Formula	Space group	Case	Theory	Remark	Result
α-quartz SiO2	P3221	C on O's site next to interstitial H, charge 0, C1 symmetry, local vibrational mode: the highest of 2, mainly a stretch of C-H	r2SCAN	-	KE(defect H)/KE(mode) 0.93; KE(defect C)/KE(mode) 0.07; polar angle θ of the displacement relative to c (defect H) 75 deg
Al3N4Y	#8	interstitial F (F_i), chemically ordered alloy	r2SCAN with HSE06 band edges	a lower state may be missing; the guest may have taken a host atom's site; a further charge may be stable	upper limit of the stable charge-state range 2 e
O-modified Cl:Si0.5Ge0.5(100)-(2×1) (1.6 O adsorbed per nm², initially one Cl per dimer atom)	-	lateral cell area of 1.23 nm²	r2SCAN+rVV10	a rebuilt layer, which a real surface needn't reach; one random arrangement of the alloy; this method missed its lab check on level shifts	change in the vacuum level from the unmodified surface, with potentials aligned deep in the slab 0.03 eV
Sb substituting for Si at the coincidence interface of tetragonal MoSi2(110) with β-Si3N4(0001)	-	solute coverage 1 atom per 0.53 nm², 3:1 coincidence cell, 29.9° rotation, Si3N4 strained 3.1% and 2.8%	RPBE	not checked against measurements; an idealized interface, with no sites tried inside the Si3N4	E_seg,min (from a substitutional site in bulk MoSi2, negative if bound) -1.46 eV
wurtzite Ga0.75Sc0.25N with In on 4.17% of the cation sites	-	stress-free, one quasi-random Ga34Sc12In2N48 cell	r2SCAN+rVV10	-	mean Bader net atomic charge on gallium 1.65 e; mean Bader net atomic charge on scandium 1.90 e; mean Bader net atomic charge on indium 1.55 e; mean Bader net atomic charge on nitrogen -1.71 e
O-substituted β-Si3N4(10-10) (initially bare, 2 N → 3 O per site, 1.5 sites/nm²)	-	lateral cell area of 1.32 nm²	HSE06//r2SCAN+rVV10	a rebuilt layer, which a real surface needn't reach	valence-band maximum (VBM) of the upper half-slab on the absolute vacuum scale -6.77 eV; conduction band minimum of the slab's upper half relative to vacuum -2.95 eV
c-In2O3	-	Re on the In site (ReIn), energetically preferred configuration in each charge state	HSE06	not checked against measurements	(3+/2+) CTL above the VBM 1.54 eV
HfO2, polar orthorhombic phase (Pca21)	-	(011) film, -3% biaxial strain, single domain, axis 1 = long axis, axis 3 ∥ P (fluorite reference)	r2SCAN+rVV10	not checked against measurements	elastic stiffness C11 492 GPa; elastic stiffness C22 467 GPa; elastic stiffness C33 427 GPa; elastic stiffness C23 158 GPa; elastic stiffness C13 158 GPa; elastic stiffness C12 206 GPa
Hf-doped β-Ga2O3 (C2/m, 2.5% of Ga sites substituted, 9.5×10²⁰ cm⁻³)	-	dopants: neutral and periodic, site neighbors: 6 O, lattice: undoped r2SCAN, SOC: off	LAK on r2SCAN geometries	not checked against measurements	number of conduction electrons per impurity atom 1
wurtzite AlN	#186	Be on the Al site (BeAl), defect charge of -1	PBEsol	-	minimum principal value of the onsite force-constant tensor Φii of the beryllium atom 9.5 eV/Å²; intermediate principal value of the onsite force-constant tensor Φii of the beryllium atom 9.5 eV/Å²; on-site IFC of Be (stiffest axis) 9.7 eV/Å²
amorphous multicomponent oxide with In, Ga and Zn cations in a mole ratio of 4:1:1	-	Zn atom (bonded to 4 O; 2.36 Å from the defect) at an O vacancy (charge 0; the missing O was bonded to 1 In, 1 Ga and 2 Zn; nearest metals Ga at 1.6 Å, In at 1.7 Å, Zn at 2.4 Å, Zn at 2.5 Å and Zn at 3.5 Å)	r2SCAN	such values missed their lab check; a learned potential made the glass; the sign means little, as η is near 1	⁶⁷Zn C_Q 26.2 MHz; ηQ 0.92
reaction NbCp(CO)4(g) + 11/3 SiH2I2(g) → NbSi2(s) + 5/3 SiI4(g) + 5/3 CH3CCH(g) + 4 CO(g) + 5/2 H2(g) + 2/3 HI(g)	-	-	ωB97M-V with measured sublimation enthalpies and rev-vdW-DF2's formation energy of the solid	this method missed its lab check	298 K reaction enthalpy 2.32 eV
amorphous multicomponent oxide with In, Ga and Zn cations in a mole ratio of 10:1:1	-	O atom (bonded to 4 In; 3.75 Å from the defect) at interstitial H (charge -1; as a hydroxyl; nearest metals In at 2.6 Å, In at 2.7 Å, In at 2.7 Å, In at 2.8 Å and In at 2.9 Å)	LAK on r2SCAN geometries	such values missed their lab check; a learned potential made the glass; it may ionize in a larger cell; metals trap two of the electrons, and in HSE06 such forms are almost never as stable as charge +1; the sign means little, as η is near 1	C_Q (e²qQ/h) of ¹⁷O 1.75 MHz
Rh(111) clean surface	-	reaction Cu(acac)2 → Cu(acac)* + acac* (dissociative adsorption), 0.99 nm² slab cell	r2SCAN+rVV10	this method missed its lab check on barriers; a higher saddle may lie on the way; crowded by its periodic images; r2SCAN+rVV10's magnetism here may be an artefact; the saddle covers only a later part of the step	barrier height with respect to the start of the path 0.56 eV; ΔETS with reactants at infinite separation as reference -2.80 eV; barrier for the reverse reaction 0.61 eV; maximum uphill energy along the reaction pathway, from any state to any later one 0.56 eV
CoAl	Pm-3m	Cl migration by the interstitial mechanism, under 1 bar each of HCl and H2, as if the solution stayed dilute and no compound formed	r2SCAN+rVV10 + harmonic transition-state theory on rescaled r2SCAN geometries and vibrations	not checked against measurements; run without spin, though r2SCAN would give the crystal moments; the small cell strains the interstitial, raising its energy; the small cell strains the saddle, raising its energy	common logarithm of the permeability coefficient in atoms per metre per second at 100 °C -102.6; common logarithm of the permeability coefficient in atoms per metre per second at 400 °C -49.2; common logarithm of the permeability coefficient in atoms per metre per second at 800 °C -24.4
interstitial O in a-InGaZnO4 at a reduced density of 4.75 g/cm³	-	peroxide site, bond lengths at q = 0: O(1)–Zn 1.92 Å, O(1)–In 2.20 Å, O(2)–In 2.14 and 2.31 Å	HSE06	a learned potential made the glass; not checked against measurements, and a related check on crystals missed; a single hole may be bound too weakly; one site in one model; includes a lasting rearrangement of the glass	(0/-) CTL below the CBM 0.29 eV; (-/2-) CTL below the CBM 1.22 eV; (0/-) CTL above the VBM 2.47 eV; (-/2-) CTL above the VBM 1.54 eV
Al(CH3CH(CH2)CH3)Cl2* → Al(CH3CH(CH2)CH3)Cl* + Cl* on the Al/Ni-terminated NiAl(110) surface	-	-	rev-vdW-DF2	-	aluminum-chlorine distance in the activated complex (bond being broken) 2.69 Å; absolute value of the transition-state imaginary frequency, frozen slab 27 cm-1; q_ads(TS), net Bader charge -0.35 e; E_ZPE(TS) − E_ZPE(IS) 0.00 eV
elementary step CH2NH* → CHNH* + H* at the Co/Si-terminated (110) surface of CoSi2	-	-	r2SCAN+rVV10//rev-vdW-DF2	the same calculation in rev-vdW-DF2 missed its lab check	Ea from the adsorbed reactant 0.59 eV; ETS − E(gas-phase reactant) -1.57 eV
the gas-phase dissociative electron attachment e⁻ + CFCl2I → CFCl2 + I⁻	-	-	ωB97M-V//ωB97X-D3(BJ)	not checked against measurements	0 K thermochemical limit for the reaction -1.11 eV
unsupported (100) nanosheet comprising 6 cationic layers of orthorhombic Pca21-ZrO2	-	c-axis polarization, NH-for-O substitution on both sides of the slab (2 per side, cell area 26 Å²)	one-shot HSE06 on r2SCAN+rVV10 orbitals and geometries	not checked against measurements; sensitive to the arrangement of H; the k-mesh can miss a band edge	average bulk-based EA of the two surfaces 1.06 eV
product complex for the gas-phase ligand-exchange reaction GaF3 + Al(CH3)3 → Ga(CH3)F2 + Al(CH3)2F	-	singlet spin state	PBE0-D3(BJ)//ωB97X-D3(BJ)	not checked against measurements	H − H(separated reactants) at 298 K -314.1 kJ/mol
gas-phase dissociation SnHMe3 → SnMe3 + H	-	-	r2SCAN-D4//ωB97X-D3(BJ)	not checked against measurements	BDE at 0 K 3.12 eV
the aqueous cleavage of the Ga-As bond of GaCl2(H2O)-AsH2 (a cluster model of GaAs) by HBr	-	3 further explicit waters, etchant at 1 mol/L, its parts already together, a path on which the metal first binds the new group	LC-ωPBE-D3(BJ)/SMD//B3LYP-D4	this method missed its lab check; includes the metal's uptake of water; the metal may hold too few waters	G(reactant complex) − G(separated reactants) at 25 °C 6.1 kJ/mol; Gibbs energy at 25 °C of the hydrogen-transfer transition state TS1 with respect to the infinitely separated reactants 29.8 kJ/mol; Gibbs energy of the first intermediate relative to the separated reactants (with the bond whole and no new group other than water on the metal, 25 °C) -4.4 kJ/mol; relative free energy of TS2 at 25 °C (Ga-Br bond formation, separated reactants taken as zero) 19.8 kJ/mol; relative Gibbs energy ΔG of INT2 (bond uncleaved, incoming non-water group bound to the metal, 25 °C, separated reactants as zero) -10.1 kJ/mol; free energy of the product complex with respect to the isolated reactants at 25 °C -28.3 kJ/mol
amorphous multicomponent oxide with In, Ga and Zn cations in a mole ratio of 2:1:1	-	Ga atom (bonded to 4 O; 3.86 Å from the defect) at interstitial H (charge -1; as H on metal; nearest metals In at 1.8 Å, Zn at 2.0 Å, In at 2.8 Å, In at 2.9 Å and Ga at 2.9 Å)	LAK on r2SCAN geometries	such values missed their lab check; a learned potential made the glass; usually not the lowest form at this charge	quadrupole interaction constant C_Q of the ⁷¹Ga nucleus 11.3 MHz
gaseous Fe(C6H6)	-	name: (benzene)iron	B2GP-PLYP-D3(BJ)//ωB97X-D3(BJ)	-	ΔE_elec (quintet − triplet) 0.59 eV
reaction EtCpH* → (EtCp)* + H* on Ni/Si-terminated NiSi(010) (axes b < a < c)	-	EtCpH: 1-ethylcyclopentadiene	harmonic transition-state theory on r2SCAN+rVV10//rev-vdW-DF2	the same calculation in rev-vdW-DF2 missed its lab check on barriers	200 °C forward rate constant, log10(k/s⁻¹) 4.3; 300 °C forward rate constant, log10(k/s⁻¹) 5.9; 400 °C forward rate constant, log10(k/s⁻¹) 7.1; log10 kb (s⁻¹ per site, unit coverages) at 300 °C 4.8; log10 of the reaction probability per incident gas molecule at 300 °C 0.0
the gas-phase dissociative electron attachment e⁻ + ZnHEt → ZnH⁻ + C2H5	-	-	PBE0-D3(BJ)//ωB97X-D3(BJ)	not checked against measurements	0 K thermochemical limit for the reaction 1.95 eV
diamond cubic Si	#227	Sb-Te pair (SbSi–TeSi), defect charge of +1	r2SCAN	such values missed their lab check; one k-point can split like atoms by about 0.3 eV; the frozen core may make Si's shifts 10 to 20% too large	ΔEB(Si 2p) relative to the perfect crystal (initial state, mean of 3 atoms 2.9 Å from the defect centre) 0.84 eV; ΔEB(Si 2p) relative to the perfect crystal (initial state, mean of 3 atoms 3.7 Å from the defect centre) 0.37 eV; ΔEB(Si 2p) relative to the perfect crystal (initial state, mean of 5 atoms 3.9 Å from the defect centre) 0.39 eV; ΔEB(Si 2p) relative to the perfect crystal (initial state, mean of 3 atoms 4.3 Å from the defect centre) 0.31 eV; ΔEB(Si 2p) relative to the perfect crystal (initial state, mean of 2 atoms 4.4 Å from the defect centre) 0.28 eV; ΔEB(Si 2p) relative to the perfect crystal (initial state, mean of 3 atoms 4.9 Å from the defect centre) 0.29 eV
Ge	P63/mmc	slip by 1/3[-12-10] on (10-10), between atomic planes 1.15 Å apart, between its closer planes	LDA on r2SCAN geometries	not checked against measurements	unstable stacking-fault energy, relaxed only along the normal 1913 mJ/m²
polar orthorhombic ZrO2 (space group 29) with cation-site Ni at 6.25% and compensating O vacancies on 3.12% of the O sublattice	-	zero pressure, one Zr30Ni2O62 SQS	r2SCAN	-	mean static relative permittivity at constant strain 26.9; κ along the long axis a (static, fixed strain) 21.2; clamped static relative permittivity along b 26.8; static dielectric constant along the polar c axis at fixed strain 32.8
CF3 on p(2×2)-O/Ir(111), 0.25 ML O in fcc hollows	-	associative (non-dissociative) adsorption at 0.98 nm⁻²	rev-vdW-DF2	not checked against measurements; a bond of the surface opens	adsorption energy (negative if bound) -2.39 eV
Al3Ti	#139	Co on the Ti site (CoTi), D0_22 structure	RPBE	not checked against measurements; it's magnetic in only some functionals	formation energy relative to the most stable Co site in the extreme Al-rich limit, where a native defect has zero formation energy 0.00 eV; formation energy relative to the most stable Co site in the extreme Ti-rich limit, where a native defect has zero formation energy 0.73 eV; formation energy relative to the most stable Co site, at the midpoint of the chemical potential range 0.00 eV